Simulation summary

Measurements on Y2O3 (Ia-3) find an electron affinity of 1.84 eV.
Task: estimate the DFT (PBE) result for the (0001) face of yttrium(III) oxide (R-3c) (15.2 Å thick film).
Answer: electron affinity χ 1.23 eV

Q: What does DFT (PBE) give for the (11-20) face of MgZnO2 (P3m1) (4.9 Å thick film)?
A: The electron affinity χ is 2.98 eV.

Task: estimate the r2SCAN meta-GGA result for the (010) face of Al5InN6 (C2/m) (8.9 Å thick film).
Answer: electron affinity χ 4.01 eV

Task: estimate the DFT-LDA result for the (110) face of SnPbS2 (P4/mmm) (11.8 Å thick film).
Answer: electron affinity χ 3.56 eV

Task: estimate the PW91 result for the (110) surface of Ba2CaMoO6 (Fm-3m) (11.8 Å film).
Answer: electron affinity χ 2.67 eV

Task: estimate the DFT (PBE) result for the (001) face of yttrium niobate (P2/c) (5.3 Å thick film).
Answer: electron affinity χ 2.90 eV

Task: estimate the HSE03 result for the (11-20) surface of Al5PAs4 (R3m) (6.0 Å film).
Answer: electron affinity χ 4.97 eV

Q: What does DFT (PBEsol) give for the (11-20) surface of HfSiC2 (R3m) (4.9 Å film)?
A: The electron affinity χ is 3.70 eV.

Task: estimate the HSE06@PBE result for the (010) face of calcium zirconium sulfide (Pnma) (5.5 Å thick film).
Answer: electron affinity χ 3.80 eV

Task: estimate the DFT-LDA result for the (11-20) face of Y2ScInN4 (R3m) (5.0 Å thick film).
Answer: electron affinity χ 2.91 eV

Q: What does DFT (PBE) give for the (001) face of α-tin (H-terminated 14.9 Å slab)?
A: The electron affinity χ is 4.66 eV.

Q: What does DFT (PBE) give for the (110) face of Ge2N2O (Imm2) (5.9 Å thick film)?
A: The electron affinity χ is 5.01 eV.

Q: What does DFT (PBEsol) give for the (010) face of Sc2TiSiO7 (Cm) (4.3 Å thick film)?
A: The electron affinity χ is 2.13 eV.

Task: estimate the DFT (PBE) result for the (110) face of chromium tantalate (I41md) (9.3 Å thick film).
Answer: electron affinity χ 5.13 eV

Experimentally, ZrO2 (phase not stated) has an electron affinity of 2.07 eV.
Q: What does HSE06@PBE give for the (010) surface of monoclinic ZrO2 (P21/c) (5.2 Å film)?
A: The electron affinity χ is 1.36 eV.

Task: estimate the rev-vdW-DF2 result for an isolated sheet of Ge2SSe (P21/m) (3-layer-thick film).
Answer: electron affinity χ 3.77 eV

Q: What does r2SCAN meta-GGA give for the (11-20) face of HfMoN2 (P-6m2) (4.5 Å thick film)?
A: The electron affinity χ is 3.54 eV.

Task: estimate the DFT-LDA result for the (001) face of CdSbS2Cl (Pnma) (19.2 Å thick film).
Answer: electron affinity χ 4.70 eV

Q: What does DFT (PBEsol) give for the (001) face of wolframite-type scandium tantalate (5.1 Å thick film)?
A: The electron affinity χ is 3.95 eV.

Q: What does BLYP give for the (010) face of SnSi2 (Imm2) (H-terminated 12.3 Å slab)?
A: The electron affinity χ is 3.63 eV.

Task: estimate the DFT (PBEsol) result for the (110) face of sodium carbide (I41/acd) (11.8 Å thick film).
Answer: electron affinity χ 1.83 eV

In the lab, PbSe (Fm-3m) shows an electron affinity of 4.2 eV.
Task: estimate the HSE06@PBE result for the (110) face of clausthalite (lead(II) selenide) (4.4 Å thick film).
Answer: electron affinity χ 3.04 eV

Q: What does DFT (PBE) give for the (010) surface of K2NaAlAs2 (Ibam) (7.6 Å film)?
A: The electron affinity χ is 1.35 eV.

Task: estimate the PBE+D3(BJ) result for an isolated sheet of bismoclite (bismuthyl chloride) (2-layer-thick film).
Answer: electron affinity χ 4.78 eV